Simulation summary

Q: What does r2SCAN meta-GGA give for HfNb₂P [No. 82]?
A: The minimum directional plasma frequency is 1.87 eV, the largest principal plasma frequency is 1.89 eV, the plasma frequency along the a axis is 1.87 eV, the ħω_p,b is 1.87 eV, the plasma frequency for light polarized along c is 1.89 eV and the rms Fermi velocity is 1.91 10⁵ m/s.

Q: What does r2SCAN meta-GGA give for B2 ScIr [No. 221]?
A: The minimum directional plasma frequency is 3.57 eV, the largest principal plasma frequency is 3.57 eV, the plasma frequency along the a axis is 3.57 eV, the ħω_p,b is 3.57 eV, the plasma frequency for light polarized along c is 3.57 eV and the rms Fermi velocity is 6.76 10⁵ m/s.

Q: What does r2SCAN meta-GGA give for TiAl₃C₃ [No. 194]?
A: The minimum directional plasma frequency is 0.69 eV, the largest principal plasma frequency is 4.57 eV, the plasma frequency along the a axis is 4.57 eV, the ħω_p,b is 4.57 eV, the plasma frequency for light polarized along c is 0.69 eV and the rms Fermi velocity is 5.40 10⁵ m/s.

Task: estimate the r2SCAN meta-GGA result for Hf3O [R-3c].
Answer: minimum directional plasma frequency 1.79 eV, largest principal plasma frequency 2.78 eV, plasma frequency along the a axis 1.79 eV, ħω_p,b 1.79 eV, plasma frequency for light polarized along c 2.78 eV and rms Fermi velocity 3.58 10⁵ m/s

Task: estimate the r2SCAN meta-GGA result for V₃P [No. 86].
Answer: minimum directional plasma frequency 1.73 eV, largest principal plasma frequency 1.81 eV, plasma frequency along the a axis 1.81 eV, ħω_p,b 1.81 eV, plasma frequency for light polarized along c 1.73 eV and rms Fermi velocity 1.58 10⁵ m/s

Task: estimate the r2SCAN meta-GGA result for PdPtTe3 [R-3m].
Answer: minimum directional plasma frequency 2.41 eV, largest principal plasma frequency 4.09 eV, plasma frequency along the a axis 4.09 eV, ħω_p,b 4.09 eV, plasma frequency for light polarized along c 2.41 eV and rms Fermi velocity 5.98 10⁵ m/s

Q: What does r2SCAN meta-GGA give for Ta₃Si [No. 86]?
A: The minimum directional plasma frequency is 1.56 eV, the largest principal plasma frequency is 1.77 eV, the plasma frequency along the a axis is 1.56 eV, the ħω_p,b is 1.56 eV, the plasma frequency for light polarized along c is 1.77 eV and the rms Fermi velocity is 1.91 10⁵ m/s.

Task: estimate the r2SCAN meta-GGA result for Ti₄CN₃ [No. 139].
Answer: minimum directional plasma frequency 3.27 eV, largest principal plasma frequency 6.94 eV, plasma frequency along the a axis 6.94 eV, ħω_p,b 6.94 eV, plasma frequency for light polarized along c 3.27 eV and rms Fermi velocity 6.62 10⁵ m/s

Task: estimate the r2SCAN meta-GGA result for Ta₂GaC MAX phase [No. 194].
Answer: minimum directional plasma frequency 2.81 eV, largest principal plasma frequency 5.76 eV, plasma frequency along the a axis 5.76 eV, ħω_p,b 5.76 eV, plasma frequency for light polarized along c 2.81 eV and rms Fermi velocity 5.92 10⁵ m/s

Q: What does r2SCAN+rVV10 give for ScMgIn [No. 189]?
A: The minimum directional plasma frequency is 1.52 eV, the largest principal plasma frequency is 2.26 eV, the plasma frequency along the a axis is 1.52 eV, the ħω_p,b is 1.52 eV, the plasma frequency for light polarized along c is 2.26 eV and the rms Fermi velocity is 4.14 10⁵ m/s.

Task: estimate the DFT (PBEsol) result for Pr₂PdGa₇ [No. 115].
Answer: minimum directional plasma frequency 2.89 eV, largest principal plasma frequency 3.94 eV, plasma frequency along the a axis 3.94 eV, ħω_p,b 3.94 eV, plasma frequency for light polarized along c 2.89 eV and rms Fermi velocity 5.38 10⁵ m/s

Task: estimate the r2SCAN+rVV10 result for InSnBi [No. 109].
Answer: minimum directional plasma frequency 1.56 eV, largest principal plasma frequency 1.74 eV, plasma frequency along the a axis 1.74 eV, ħω_p,b 1.74 eV, plasma frequency for light polarized along c 1.56 eV and rms Fermi velocity 5.49 10⁵ m/s

Q: What does r2SCAN meta-GGA give for Pt3S2 [R32]?
A: The minimum directional plasma frequency is 3.11 eV, the largest principal plasma frequency is 3.46 eV, the rms Fermi velocity is 4.07 10⁵ m/s, the ρλ product is 21.7 10⁻¹⁶ Ω m², the ρ × λ (best axis) is 18.8 10⁻¹⁶ Ω m² and the ρ × λ (worst-case axis) is 23.6 10⁻¹⁶ Ω m².

Q: What does r2SCAN meta-GGA give for Ba₃Ru₂TaO₉ [No. 194]?
A: The minimum directional plasma frequency is 0.67 eV, the largest principal plasma frequency is 0.80 eV, the plasma frequency along the a axis is 0.80 eV, the ħω_p,b is 0.80 eV, the plasma frequency for light polarized along c is 0.67 eV and the rms Fermi velocity is 1.14 10⁵ m/s.

Task: estimate the r2SCAN meta-GGA result for Li₅MgIn₂ [No. 166].
Answer: minimum directional plasma frequency 6.23 eV, largest principal plasma frequency 6.57 eV, plasma frequency along the a axis 6.57 eV, ħω_p,b 6.57 eV, plasma frequency for light polarized along c 6.23 eV and rms Fermi velocity 9.69 10⁵ m/s

Q: What does r2SCAN meta-GGA give for BaTaO3 [Pm-3m]?
A: The minimum directional plasma frequency is 4.89 eV, the largest principal plasma frequency is 4.89 eV, the plasma frequency along the a axis is 4.89 eV, the ħω_p,b is 4.89 eV, the plasma frequency for light polarized along c is 4.89 eV and the rms Fermi velocity is 7.36 10⁵ m/s.

Task: estimate the r2SCAN meta-GGA result for La₄Cu₃Bi₈ [No. 111].
Answer: minimum directional plasma frequency 1.80 eV, largest principal plasma frequency 5.23 eV, plasma frequency along the a axis 5.23 eV, ħω_p,b 5.23 eV, plasma frequency for light polarized along c 1.80 eV and rms Fermi velocity 7.70 10⁵ m/s

Q: What does r2SCAN meta-GGA give for TiBi₂H [No. 160]?
A: The minimum directional plasma frequency is 0.68 eV, the largest principal plasma frequency is 6.97 eV, the plasma frequency along the a axis is 6.97 eV, the ħω_p,b is 6.97 eV, the plasma frequency for light polarized along c is 0.68 eV and the rms Fermi velocity is 7.57 10⁵ m/s.

Q: What does r2SCAN meta-GGA give for LaRh6Si4 [P-6m2]?
A: The minimum directional plasma frequency is 3.25 eV, the largest principal plasma frequency is 3.78 eV, the rms Fermi velocity is 4.64 10⁵ m/s, the ρλ product is 20.4 10⁻¹⁶ Ω m², the ρ × λ (best axis) is 17.6 10⁻¹⁶ Ω m² and the ρ × λ (worst-case axis) is 22.2 10⁻¹⁶ Ω m².

Task: estimate the r2SCAN meta-GGA result for Sr₇Bi₃O₂ [No. 139].
Answer: minimum directional plasma frequency 1.21 eV, largest principal plasma frequency 2.22 eV, plasma frequency along the a axis 2.22 eV, ħω_p,b 2.22 eV, plasma frequency for light polarized along c 1.21 eV and rms Fermi velocity 3.55 10⁵ m/s

Task: estimate the r2SCAN meta-GGA result for NiAs-type TiSb [No. 194].
Answer: minimum directional plasma frequency 2.08 eV, largest principal plasma frequency 3.98 eV, plasma frequency along the a axis 2.08 eV, ħω_p,b 2.08 eV, plasma frequency for light polarized along c 3.98 eV and rms Fermi velocity 2.80 10⁵ m/s

Q: What does r2SCAN+rVV10 give for Na₁₂LiTl₆ [No. 148]?
A: The minimum directional plasma frequency is 2.26 eV, the largest principal plasma frequency is 2.29 eV, the plasma frequency along the a axis is 2.29 eV, the ħω_p,b is 2.29 eV, the plasma frequency for light polarized along c is 2.26 eV and the rms Fermi velocity is 3.35 10⁵ m/s.

Task: estimate the r2SCAN meta-GGA result for Sc₄TiN₅ [No. 87].
Answer: minimum directional plasma frequency 3.80 eV, largest principal plasma frequency 4.24 eV, plasma frequency along the a axis 3.80 eV, ħω_p,b 3.80 eV, plasma frequency for light polarized along c 4.24 eV and rms Fermi velocity 6.13 10⁵ m/s

Q: What does r2SCAN+rVV10 give for Sc₃NCl₃ [No. 148]?
A: The minimum directional plasma frequency is 0.29 eV, the largest principal plasma frequency is 2.31 eV, the plasma frequency along the a axis is 2.31 eV, the ħω_p,b is 2.31 eV, the plasma frequency for light polarized along c is 0.29 eV and the rms Fermi velocity is 2.81 10⁵ m/s.